Calculated properties

- Be3ZnCd2Se3Te3 [P31m]: DFT-PBEsol (remark: doubtful) low-frequency dielectric constant 10
- AlAs4In5Sb2 [#1], Se substitutional on Sb (Se_Sb) (next to 1 Al and 3 In), 1 in 4: hybrid DFT (HSE06) (remark: doubtful: it includes the strain energy of another functional's geometry) ΔE_sub -0.2 eV
- Ti3AgS6 [P-31c], neutral Ag-on-Ti antisite (site 1 of 2), 40-atom cell: r2SCAN+SOC D(E) averaged from about 0.4 eV below to about 0.4 eV above E_F 0.455 states/eV per atom
- Cd2Hg2S7SeZn4 [#6]: DFT (r2SCAN) (remark: doubtful: it includes the strain energy of another functional's geometry) ΔH_mix relative to CdHgZn2S4 (R3m) and CdHgZn2Se4 (R3m) -0.179 meV atom⁻¹
- B4CoFe2La2Pt [#21]: DFT (r2SCAN) G_H 81.48 GPa, Young's modulus (Voigt–Reuss–Hill average) 204.7 GPa, ΔH_mix relative to LaFeCoB2 (I-4m2) and LaFePtB2 (I-4m2) -9.458 meV atom⁻¹, Poisson's ratio from the Hill-averaged bulk and shear moduli 0.256, aggregate compressional wave velocity V_P 5.541 km/s, shear sound speed (polycrystalline) 3.174 km/s
- S3W2 [#11]: DFT (r2SCAN) density 9.240 g/cc, average nearest-neighbor distance 2.399 Å, length of lattice vector a 6.128 Å, unit cell dimension b 3.214 Å, length of lattice vector c 8.681 Å, conventional-cell β 102.8 deg
- Ca3La4 [#139]: DFT-PBEsol (remark: without LO-TO splitting) highest optical phonon frequency at Γ 151 cm⁻¹
- AsMnPdPt4 [#123], neutral antisite Pt on the Pd sublattice (Pt_Pd), 28-atom cell: PBEsol+DMFT max. long-lived d moment (PM state) 4.140 μB, largest instantaneous d-shell magnetic moment 4.219 μB
- Br6Cs2KMo [#225]: revTPSS (remark: doubtful) electron effective mass m* 1.85 m₀
- CaF4Mg [#15]: DFT (r2SCAN) computed largest spacing between adjacent energy levels near the Fermi level 7.900 eV, computed gap between the highest occupied and lowest unoccupied levels 7.900 eV
- CdCl2-type CoCl2 [R-3m], sheet, 1 layer: r2SCAN+rVV10 cleavage energy E_cl 0.2 J/m2
- AsBiSr [#63]: HSE12 computed energy gap 0.0 eV
- Cl6Fr2NaTl [#225], neutral antisite Na on the Tl sublattice (Na_Tl), 40-atom cell: vdW-DF-cx computed largest spacing between adjacent energy levels near the Fermi level 2.839 eV
- Sn2Ge5 [P-1], neutral Sn vacancy (next to 2 Ge and 2 Sn), 28-atom cell: v2-sregTM D(E) averaged from about 0.4 eV below to about 0.4 eV above E_F 0.246 states/eV per atom
- Y6Pt13Ga4 [Im-3m]: r2SCAN+SOC D(E) averaged from about 0.4 eV below to about 0.4 eV above E_F 0.326 states/eV per atom
- Au3Ge4La2Pd [#115], Al substitutional on Ge (Al_Ge) (site 2 of 3), 1 in 16: DFT-PBEsol D(E) averaged from about 0.4 eV below to about 0.4 eV above E_F 0.432 states/eV per atom
- BiBr6CsSr [#149]: DFT (r2SCAN) electron effective mass m* 1.13 m₀
- La5Pb3S [P63/mcm], neutral N interstitial, 36-atom cell, from the pure elements: DFT (LDA) (remark: doubtful: it includes the strain energy of another functional's geometry) ΔE_f -1.5 eV
- CInNbTa [#187], (11-20) face, 4.7 Å film: hybrid DFT (HSE06) electron work function 3.8 eV
- GaLaPd [#187], Pt substitutional on Pd (Pt_Pd), 8.33% Pt: r2SCAN+SOC D(E) averaged from about 0.4 eV below to about 0.4 eV above E_F 0.703 states/eV per atom
- Ba4InO [#88]: mBEEF D(E) averaged from about 0.4 eV below to about 0.4 eV above E_F 0.882 states/eV per atom
- K3Sb2 [C2/c], Sr substituting for K (14-fold site), 1 in 18: DFT-PBEsol (remark: doubtful: the average over energy may be far from the value at the Fermi level itself, and can even change the other way) D(E) averaged from about 0.4 eV below to about 0.4 eV above E_F 0.618 states/eV per atom
- Ge [#96], Re at a substitutional site (Re_Ge) (site 1 of 2), 1 in 48: DFT (LDA) (remark: doubtful: the moment doesn't fit the electron count, so bands are partly filled on this k-mesh) net spin magnetic moment per cell 0.745 μB, largest single-site spin moment (m_max) 0.511 μB
- BaFS [#12], La substitutional on Ba (La_Ba), 1 in 8: DFT (r2SCAN) length of lattice vector a 6.051 Å, unit cell dimension b 6.165 Å, length of lattice vector c 7.377 Å, average bond length at the dopant site (4 nearest neighbors) 2.455 Å, volume change per atom -1.746 %